First-principles data

[PBEsol] Ba3Sr2N2S2 in #8: formation energy = -1.20 eV/atom
[r2SCAN] MgZnSn2O6 in #146: formation energy = -2.02 eV/atom
[SevenNet-0 (machine-learned potential)] calcium orthostannate in #55: formation energy = -2.53 eV/atom
[LDA] KAlS2 in #5 (remark: doubtful: it includes the strain energy of another functional's geometry): formation energy = -1.34 eV/atom
[RPA@PBEsol] vanadium nitride in #189 (remark: doubtful: it includes the strain energy of another functional's geometry): formation energy = -0.96 eV/atom [experiment: VN (Fm-3m): formation enthalpy -52 kcal/mol (298 K)]
[r2SCAN+rVV10] TiTaN2 in #59 (remark: doubtful: it includes the strain energy of another functional's geometry): formation energy = -1.64 eV/atom
[PET-OMat-S (machine-learned potential)] NbNiCuIn in #216: formation energy = -0.05 eV/atom
[PBEsol] Ba4Zn2Sb3P in #8: formation energy = -0.89 eV/atom